First-principles data

* NbAl₃ [I4/mmm, tetragonal], TiAl3 prototype, Pearson symbol tI8: r2SCAN meta-GGA Bader charge of Nb (on the site beside 12 Al) -0.60 e, Bader charge of Al (on the site beside 4 Nb and 8 Al) 0.32 e
* rutile SnO2 [P42/mnm], Nb on Sn's site next to Zn on Sn's site, charge -1, atom: Nb with 6 O at 1.87 to 2.11 Å, part of the defect: r2SCAN meta-GGA Bader charge of Nb (ground state) 2.86 e
* Ag [Fm-3m], Nb on Ag's site at the top of the slip by 1/6[11-2] on (111): r2SCAN meta-GGA Bader charge of Nb (on the site nearest the fault plane) 1.07 e, distance from Nb to its nearest atom (on the site nearest the fault plane) 2.849 Å, Bader charge of Nb (far from the fault) 1.08 e, distance from Nb to its nearest atom (far from the fault) 2.908 Å, relaxation volume (far from the fault) 1.8 Å³
* bare Si(100), with buckled dimers (p(2×2)), Nb atom (in Cl2Nb; bonded to 2 Cl, and to 3 Si of the surface) of reacted NbCl5 (split into Cl2Nb (on Si) and 3 × Cl (on Si)), coverage 0.85 per nm²: r2SCAN on r2SCAN+rVV10 geometries (remark: other products may be lower; less sure, as electrons probably drifted into a level that the hole pulls down) Bader charge of Nb (with the core hole, counting its charge) 0.96 e, adsorbate's gain of Bader electrons with the core hole (which overstates the charge transfer) 1.11
* Nb/1T-HfSe₂ monolayer with one upper-face Se monovacancy (one Nb atom, no substrate), where the adatom comes to rest after approaching the upper face: r2SCAN+rVV10 Bader charge of Nb 0.35 e, Hirshfeld moment of Nb 0.74 μB, net spin moment 1 μB, shortest Nb-Se distance 2.56 Å, shortest Nb-Hf distance 2.83 Å
* RhAl [Pm3̄m, cubic], Nb substituting for Rh at the (110) antiphase boundary, 1/2[11̄1] translation, with the structure then moved off ideal parallel to the fault plane: r2SCAN meta-GGA Bader charge of Nb (on the site nearest the fault plane) 0.20 e, distance from Nb to its nearest atom (on the site nearest the fault plane) 2.655 Å, Bader charge of Nb (far from the fault) -0.31 e, distance from Nb to its nearest atom (far from the fault) 2.654 Å, relaxation volume (far from the fault) 7.6 Å³
* one Nb atom on free-standing monolayer h-BN with a single N vacancy, where it lands from above: r2SCAN+rVV10 Bader charge of Nb 0.60 e, Hirshfeld moment of Nb 1.51 μB, net spin moment 2 μB, shortest Nb-B distance 2.19 Å
* amorphous Al2O3 with 7.2 OH per nm², Nb atom (bonded to 5 Cl, and to O of the surface) of intact adsorbed NbCl5, coverage 0.90 per nm²: r2SCAN on r2SCAN+rVV10 geometries (remark: one small patch, and a learned potential made the glass; the surface is metastable, as it has a lower form; less sure, as electrons probably drifted into a level that the hole pulls down) Bader charge of Nb (with the core hole, counting its charge) 2.20 e, adsorbate's gain of Bader electrons with the core hole (which overstates the charge transfer) 0.30
* Au [Fm-3m], Nb on Au's site at the top of the slip by 1/6[11-2] on (111): r2SCAN meta-GGA Bader charge of Nb (on the site nearest the fault plane) 1.57 e, distance from Nb to its nearest atom (on the site nearest the fault plane) 2.815 Å, Bader charge of Nb (far from the fault) 1.57 e, distance from Nb to its nearest atom (far from the fault) 2.879 Å, relaxation volume (far from the fault) 0.4 Å³
* Nb adatom on a free-standing 1H-NbS₂ monolayer with a V_S2 column vacancy (top and bottom S of the same column missing), at its adsorption site: rev-vdW-DF2 Bader charge of Nb 0.65 e, Hirshfeld moment of Nb 0.00 μB, net spin moment 0 μB, shortest Nb-S distance 2.43 Å, shortest Nb-Nb distance 2.51 Å
* Cu [Fm3̄m, cubic], Cu-site Nb at the (111) ISF: r2SCAN meta-GGA Bader charge of Nb (on the site nearest the fault plane) 1.12 e, distance from Nb to its nearest atom (on the site nearest the fault plane) 2.588 Å, Bader charge of Nb (far from the fault) 1.10 e, distance from Nb to its nearest atom (far from the fault) 2.588 Å, relaxation volume (far from the fault) 8.2 Å³
* Nb single atom on pristine 1T-phase TiS₂ monolayer, free-standing, at its adsorption site: r2SCAN+rVV10 Bader charge of Nb 1.33 e, Hirshfeld moment of Nb 0.88 μB, net spin moment 1 μB, shortest Nb-S distance 2.29 Å, shortest Nb-Ti distance 2.95 Å
* one Nb atom on a free-standing 1H-MoS₂ sheet with an isolated Mo vacancy, at its adsorption site: r2SCAN+rVV10 Bader charge of Nb 1.72 e, Hirshfeld moment of Nb 0.13 μB, net spin moment 1 μB, shortest Nb-S distance 2.44 Å, shortest Nb-Mo distance 3.19 Å
* Ru [P63/mmc], Nb on Ru's site at the I1 stacking fault on (0001): r2SCAN meta-GGA Bader charge of Nb (on the site nearest the fault plane) 1.30 e, distance from Nb to its nearest atom (on the site nearest the fault plane) 2.698 Å, Bader charge of Nb (far from the fault) 1.31 e, distance from Nb to its nearest atom (far from the fault) 2.668 Å, relaxation volume (far from the fault) 4.0 Å³
* amorphous SiO₂ with 4.1 OH groups/nm², Nb atom (bonded to 5 Cl, and to O of the surface) of intact adsorbed NbCl5, areal coverage of 0.69 per square nanometer: r2SCAN on r2SCAN+rVV10 geometries (remark: one small patch, and a learned potential made the glass; the surface is metastable, as it has a lower form) Bader charge of Nb (ground state) 2.46 e, Bader charge of Nb (with the core hole, counting its charge) 2.21 e, adsorbate's gain of Bader electrons with the core hole (which overstates the charge transfer) 0.13
* IrAl [Pm3̄m, cubic], Nb substituting for Ir at the (110) antiphase boundary, 1/2[11̄1] translation, with the structure then moved off ideal parallel to the fault plane: r2SCAN meta-GGA Bader charge of Nb (on the site nearest the fault plane) 0.40 e, distance from Nb to its nearest atom (on the site nearest the fault plane) 2.655 Å, Bader charge of Nb (far from the fault) -0.04 e, distance from Nb to its nearest atom (far from the fault) 2.651 Å, relaxation volume (far from the fault) 6.2 Å³
* gaseous niobium pentafluoride (NbF5), Nb atom (bonded to 5 F), free molecule: r2SCAN on r2SCAN+rVV10 geometries Bader charge of Nb (ground state) 3.04 e, Bader charge of Nb (with the core hole, counting its charge) 3.00 e
* single Nb atom on a pristine 2D GaS sheet, one monolayer thick and freestanding, at its adsorption site: r2SCAN+rVV10 Bader charge of Nb 0.64 e, Hirshfeld moment of Nb 3.71 μB, net spin moment 5 μB, shortest Nb-S distance 2.49 Å
* gaseous pentaethoxoniobium (Nb(OEt)5), Nb atom (bonded to 5 O), free molecule: r2SCAN on r2SCAN+rVV10 geometries Bader charge of Nb (ground state) 2.76 e, Bader charge of Nb (with the core hole, counting its charge) 2.58 e
* gaseous niobium pentachloride (NbCl5), Nb atom (bonded to 5 Cl), free molecule: r2SCAN on r2SCAN+rVV10 geometries Bader charge of Nb (ground state) 2.35 e, Bader charge of Nb (with the core hole, counting its charge) 2.10 e